Simulation summary

Zn2HfTiN4 [Pc]
functional: r²SCAN
volumetric mass density: 7.54 g cm⁻³
energy relative to the most stable decomposition products: 29 meV atom⁻¹
cohesive energy per atom: 5.23 eV per atom

Al1 In1 Y1 [P6_3/mmc, No. 194]
functional: r²SCAN
volumetric mass density: 5.55 g cm⁻³
energy relative to the most stable decomposition products: 52 meV atom⁻¹
cohesive energy per atom: 3.90 eV per atom
DOS at the Fermi level: 0.38 per eV per atom